Computed values

According to RPBE on rescaled PBEsol geometries, adsorbed atomic S on the (111) surface of Ni (Fm-3m) (unreconstructed, with the B step (close-packed, with a triangular microfacet), on the vicinal (332) surface with terraces 11.3 Å wide, one S per 7.3 Å of step, with S at the step, bonded to 1 Ni of the step's foot, 2 Ni of the step's edge and 2 Ni of the terrace) has a magnetic moment of S of 0.0 μB.
According to rev-vdW-DF2 with HSE06 band edges, a hydrogen atom occupying a nitrogen lattice site in c-BN (each chemical potential set to the energy per atom of the pure element) (remark: not checked against measurements) has a formation energy with Fermi level in mid gap of 7.38 eV and a most stable charge with Fermi level in mid gap of 2 e.
At the ωB97M-V//r2SCAN+rVV10 level, the reaction O-WF5* + H2O → O-WF4(OH)* + HF (co-reactant's ligand exchange; following O-H* + WF6 → O-WF5* + HF; the grafted W is bonded to one O and one OH of the surface) on amorphous InGaZnO4 with a surface OH concentration of 6.9 per nm² (in-plane supercell area 1.16 nm²) (remark: r2SCAN+rVV10 missed its lab check on barriers; one patch of a glass that a learned potential made) shows an activation barrier (from the adsorbed state) of 1.20 eV, a transition-state energy (relative to the separated reactants) of 0.27 eV and a reverse barrier (from the adsorbed products) of 0.74 eV.
At the HSE06 + transition-state theory with a kT/h prefactor level, O-vacancy defect near the interface of an amorphous HfO2 film on amorphous InGaZnO4 (1.1 Å into the amorphous HfO2 from interface 1, total charge +1, reaction: H in the O vacancy → the vacancy + H on a nearby anion) (remark: one path at one site in one model; an end point may not be fully relaxed; may include a change elsewhere in the stack; not checked against measurements) shows a log10 of the zero-point-corrected forward rate per second (at 125 °C) of -20.3 and a log10 of the zero-point-corrected forward rate per second (at 400 °C) of -6.5.